First-principles data

| Crystal | Symmetry | Case | Method | Remark | Formation enthalpy [eV/atom] |
|---|---|---|---|---|---|
| MgZn3GeO6 | R3m, #160 | - | SevenNet-l3i5 (machine-learned potential) | - | -1.55 |
| Pb2TiSnO6 | P4/mmm, #123 | - | DFT (PBE) | doubtful: it includes the strain energy of another functional's geometry | -1.78 |
| Re2SSe3 | P3m1 | - | rev-vdW-DF2 | - | -0.15 |
| GeSiN2O | P1, #1 | P1 chemical order, 62% hetero-pairs | PW91 | doubtful: it includes the strain energy of another functional's geometry | -1.01 |